H_i defect in amorphous In-W oxide, cation ratio In:W = 5:1, sample #6 (165 atoms), Fermi level at the CBM, relative to ½H2 by HISS (remark: a learned potential made the glass; not checked against measurements) → formation energy at the most stable site (charge +1) -0.83 eV, formation energy at the most stable site (charge -1, counting only the hydride at -1) 0.11 eV, formation energy at the most stable site (charge -1, as a hydroxyl beside two trapped electrons) -0.29 eV
interstitial H in amorphous In-Si oxide (In:Si = 14:1), 152-atom sample no. 4, Fermi level at the conduction band minimum, against ½H2 by HISS (remark: a learned potential made the glass; not checked against measurements; includes a lasting rearrangement of the glass) → formation energy at the most stable site (charge -1, as a hydroxyl beside two trapped electrons) 0.25 eV